Calculated properties

## ZrSHCl [R3m], sheet, 2L
LDA results
hole mass (harmonic mean over directions): 0.612 m_e